r2SCAN predicts that SrPbBr2F2 [P4mm] has an energy separation between the two highest valence bands of 0.24 eV.

r2SCAN+rVV10 predicts that C10H18Cl3N2O5Tb [P-1] has an energy separation between the two highest valence bands of 0.00 eV.

r2SCAN predicts that MgGaBO4 [Cmcm] has an energy separation between the two highest valence bands of 0.28 eV.

r2SCAN gives Fe1 Ru1 Te4 [P2/m] an energy separation between the two highest valence bands of 0.65 eV.

r2SCAN predicts that Ca3P4O13 [C2/c] has an energy separation between the two highest valence bands of 0.00 eV.

r2SCAN+rVV10 predicts that Rb$_2$GeAs$_2$Se$_6$ [P$\bar{3}$, No. 147] has an energy separation between the two highest valence bands of 0.07 eV.

r2SCAN+rVV10 predicts that CdBrCl [P3m1, No. 156] has an energy separation between the two highest valence bands of 0.00 eV.

r2SCAN predicts that Ca$_2$GeS$_3$ [Immm, No. 71] has an energy separation between the two highest valence bands of 1.30 eV.